Simulation summary

Pt₃Ni₅Si₄ [P3m1, #156] / r2SCAN / average DOS within approximately ±0.4 eV of the Fermi level 0.399 states/eV per atom
layered hexagonal aluminium nitride, (101̄0) surface, 8.6 Å thick layer / PBE / conduction band minimum below the vacuum level 2.83 eV; vs measured: AlN (phase not stated): electron affinity 1.9 eV (clean surface, approximate)